Task: estimate the r2SCAN+rVV10 result for tetragonal AgTe₂Se₃ in I4/mmm.
Answer: spectral reflectance R(λ) at 450 nm 80 %, spectral reflectance R(λ) at 550 nm 75 %, spectral reflectance R(λ) at 633 nm 76 % and spectral reflectance R(λ) at 650 nm 76 %